Calculated properties

Sc2SnTe in #141
functional: r2SCAN+rVV10
magnetization M: 0.00 μB per atom

Zn2AsI in #122
functional: r2SCAN+rVV10
magnetization M: 0.00 μB per atom

Ti13Rh4Pt15N6 in #221
functional: DFT-PBEsol
magnetization M: 0.00 μB per atom

Hg6SiAs2Te2F6 in P3m1
functional: r2SCAN+rVV10
magnetization M: 0.00 μB per atom

Ba9Sc2Hf6O23F2 in #139
functional: DFT (r2SCAN)
magnetization M: 0.00 μB per atom

Li4RuH6 in #128
functional: r2SCAN+rVV10
magnetization M: 0.00 μB per atom

MgHgZn2Se4 in #121
functional: r2SCAN+rVV10
magnetization M: 0.00 μB per atom

Fe3SnGe in #166
functional: DFT (r2SCAN)
magnetization M: 1.43 μB per atom

Ir2InGa2 in #54
functional: DFT (r2SCAN)
magnetization M: 0.00 μB per atom

MgTa6O16 in #25
functional: DFT (r2SCAN)
magnetization M: 0.00 μB per atom

Ca2SnBr6 in #166
functional: r2SCAN+rVV10
magnetization M: 0.00 μB per atom

FeCoGa2 in #123
functional: DFT (r2SCAN)
magnetization M: 0.00 μB per atom